Calculated properties

the aqueous cleavage of the Ti-O bond of Ti(OH)2F-OTi(OH)3 (a cluster model of TiO2) by H2O2 (keeping its O-O bond), 3 further explicit waters, etchant at 1 mol/L, a path on which the metal first binds the new group by ωB97M-V/C-PCM//B3LYP-D4 (remark: this method missed its lab check; the change with temperature is unreliable; the metal has fewer neighbors than in many solids, so may react far more easily than its film; the metal may hold too few waters; ωB97M-V's barriers on metals are below measured ones; forms with a further bridge, which can be much lower, were left out) -> decadic logarithm of the Eyring–Polanyi rate per bond in s⁻¹ at 80 °C with etchant at 1 mol dm⁻³ 4.6
the aqueous cleavage of the Si-O bond of Si(NH2)(OH)2-OSiH3 (a cluster model of silicon oxynitride) by acid hydrolysis with H3O⁺, 3 further explicit waters, etchant at 1 mol/L, associative path by PBE0-D3(BJ)/SMD//B3LYP-D4 (remark: this method missed its lab check; the change with temperature is unreliable; probably overstates the barrier, as another protonated group would leave first) -> decadic logarithm of the Eyring–Polanyi rate per bond in s⁻¹ at 80 °C with etchant at 1 mol dm⁻³ 7.3, decadic logarithm of the Eyring–Polanyi rate per bond in s⁻¹ at 160 °C with etchant at 1 mol dm⁻³ 6.5
aqueous cleavage of the Si-O bond of SiF2-O in the ring SiF2O(SiH2O)3 (a cluster model of SiO2) by water (helped by H3PO4), 3 further explicit waters, etchant at 1 mol/L, associative path by r²SCAN-D4/SMD//B3LYP-D4 (remark: this method missed its lab check; the change with temperature is unreliable) -> decadic logarithm of the Eyring–Polanyi rate per bond in s⁻¹ at 80 °C with etchant at 1 mol dm⁻³ 4.2, decadic logarithm of the Eyring–Polanyi rate per bond in s⁻¹ at 160 °C with etchant at 1 mol dm⁻³ 3.8
aqueous Si(CH₃)₃-NHSiH₃ + H₃PO₄ reaction (Si–N cleavage, SiCN cluster model), 3 further explicit waters, etchant at 1 mol/L, direct path with no adduct by r²SCAN-D4/SMD//B3LYP-D4 (remark: this method missed its lab check; the change with temperature is unreliable; ωB97M-V's Si-N barriers are far below those from measured etch rates) -> decadic logarithm of the Eyring–Polanyi rate per bond in s⁻¹ at 80 °C with etchant at 1 mol dm⁻³ 3.9, decadic logarithm of the Eyring–Polanyi rate per bond in s⁻¹ at 160 °C with etchant at 1 mol dm⁻³ 3.7
the aqueous cleavage of the Si-Ge bond of SiH2F-GeH3 (a cluster model of SiGe) by water, 3 further explicit waters, in pure water, associative path by PBE0-D3(BJ)/SMD//B3LYP-D4 (remark: this method missed its lab check; the change with temperature is unreliable; ωB97M-V's barriers for Ge and SiGe are far above those from measured etch rates) -> log10 of the reaction rate per bond in 1/s from the Eyring equation for pure water at 80 °C 1.3, log10 of the reaction rate per bond in 1/s from the Eyring equation for pure water at 160 °C 2.1
aqueous cleavage of the Si-O bond of SiF2-O in the ring SiF2O(SiH2O)2 (a cluster model of strained SiO2) by acid hydrolysis with H3O⁺, 3 further explicit waters, etchant at 1 mol/L, associative path by PBE0-D3(BJ)/SMD//B3LYP-D4 (remark: this method missed its lab check; the change with temperature is unreliable; probably too high, as the hydronium must stay beside the bond) -> decadic logarithm of the Eyring–Polanyi rate per bond in s⁻¹ at 80 °C with etchant at 1 mol dm⁻³ 0.1, decadic logarithm of the Eyring–Polanyi rate per bond in s⁻¹ at 160 °C with etchant at 1 mol dm⁻³ 0.7
aqueous-phase scission of the germanium–silicon bond in Ge(OH)₃-SiH₃ (a molecular model for SiGe) by the F⁻ ion, 3 further explicit waters, etchant at 1 mol/L, associative path by ωB97M-V/C-PCM//B3LYP-D4 (remark: this method missed its lab check; the change with temperature is unreliable; ωB97M-V's barriers for Ge and SiGe are far above those from measured etch rates) -> decadic logarithm of the Eyring–Polanyi rate per bond in s⁻¹ at 80 °C with etchant at 1 mol dm⁻³ -7.4
HF₂⁻-induced splitting of Si(OH)₃-NHBH₂ (SiBN model cluster) at its Si–N bond under aqueous conditions, 3 further explicit waters, etchant at 1 mol/L, associative path by PBE0-D3(BJ)/SMD//B3LYP-D4 (remark: this method missed its lab check; the change with temperature is unreliable; ωB97M-V's Si-N barriers are far below those from measured etch rates) -> decadic logarithm of the Eyring–Polanyi rate per bond in s⁻¹ at 80 °C with etchant at 1 mol dm⁻³ 0.3
aqueous cleavage of the Si-O bond of Si(OH)3-OH by HO2⁻ (keeping its O-O bond), 3 further explicit waters, etchant at 1 mol/L, associative path by ωB97M-V/C-PCM//B3LYP-D4 (remark: this method missed its lab check; the change with temperature is unreliable) -> decadic logarithm of the Eyring–Polanyi rate per bond in s⁻¹ at 80 °C with etchant at 1 mol dm⁻³ 3.8
reaction of Si(OH)₃-NH₂ (Si3N4 cluster model) with two HF in water to break the Si–N bond, 3 further explicit waters, etchant at 1 mol/L, its parts already together, associative path by ωB97M-V/C-PCM//B3LYP-D4 (remark: this method missed its lab check; the change with temperature is unreliable; ωB97M-V's Si-N barriers are far below those from measured etch rates) -> log10 k (Eyring, per bond, k in s⁻¹, 80 °C, 1 M preassociated etchant) 11.0
aqueous cleavage of the Hf-O bond of Hf(OH)3-OTi(OH)3 (a cluster model of doped or mixed HfO2) by HF2⁻, 3 further explicit waters, etchant at 1 mol/L, a path on which the metal first binds the new group by LC-ωPBE-D3(BJ)/SMD//B3LYP-D4 (remark: this method missed its lab check; the change with temperature is unreliable; another path, with a much lower barrier, may be taken instead; the metal has fewer neighbors than in many solids, so may react far more easily than its film; the metal may hold too few waters; ωB97M-V's barriers on metals are below measured ones; forms with a further bridge, which can be much lower, were left out) -> decadic logarithm of the Eyring–Polanyi rate per bond in s⁻¹ at 80 °C with etchant at 1 mol dm⁻³ 2.5
Si-O bond breaking by HF + H₃O⁺ (aqueous, SiO_xN_y cluster model Si(NH₂)₂(OH)-OSiH₃), 3 further explicit waters, etchant at 1 mol/L, its parts already together, associative path by LC-ωPBE-D3(BJ)/SMD//B3LYP-D4 (remark: this method missed its lab check; the change with temperature is unreliable; probably overstates the barrier, as another protonated group would leave first) -> log10 k (Eyring, per bond, k in s⁻¹, 80 °C, 1 M preassociated etchant) 6.7
hydrolytic Si–N scission by the acid H₃O⁺(aq) in a Si(OH)₃-NH₂ cluster representing silicon nitride, 6 further explicit waters, etchant at 1 mol/L, associative path by LC-ωPBE-D3(BJ)/SMD//B3LYP-D4 (remark: this method missed its lab check; the change with temperature is unreliable; ωB97M-V's Si-N barriers are far below those from measured etch rates) -> decadic logarithm of the Eyring–Polanyi rate per bond in s⁻¹ at 80 °C with etchant at 1 mol dm⁻³ 8.3, decadic logarithm of the Eyring–Polanyi rate per bond in s⁻¹ at 160 °C with etchant at 1 mol dm⁻³ 7.8
aqueous-phase Si-N cleavage by HF + HCl in Si(NH₂)₃-N(SiH₃)₂ (SiN cluster model), 3 further explicit waters, etchant at 1 mol/L, its parts already together, associative path by PBE0-D3(BJ)/SMD//B3LYP-D4 (remark: this method missed its lab check; the change with temperature is unreliable; probably overstates the barrier, as another protonated group would leave first; ωB97M-V's Si-N barriers are far below those from measured etch rates) -> log10 k (Eyring, per bond, k in s⁻¹, 80 °C, 1 M preassociated etchant) 1.6
the aqueous cleavage of the Si-Ge bond of SiH3-GeH3 (a cluster model of SiGe) by HF2⁻, 3 further explicit waters, etchant at 1 mol/L, associative path by DLPNO-CCSD(T)/CBS//B3LYP-D4 plus ωB97M-V/SMD solvation (remark: this method missed its lab check; the change with temperature is unreliable; ωB97M-V's barriers for Ge and SiGe are far above those from measured etch rates) -> decadic logarithm of the Eyring–Polanyi rate per bond in s⁻¹ at 80 °C with etchant at 1 mol dm⁻³ -1.0
aqueous oxidation of the Ge-Ge bond of GeH(SiH3)2-GeH3 (a cluster model of SiGe) by peracetic acid, 3 further explicit waters, etchant at 1 mol/L, one-step oxidation by ωB97M-V/C-PCM//B3LYP-D4 (remark: this method missed its lab check; the change with temperature is unreliable; B3LYP-D4 and ωB97M-V disagree, so the saddle may be misplaced; probably too high, as this functional overestimates saddles with a long O-O bond; ωB97M-V's barriers for Ge and SiGe are far above those from measured etch rates) -> decadic logarithm of the Eyring–Polanyi rate per bond in s⁻¹ at 80 °C with etchant at 1 mol dm⁻³ -13.2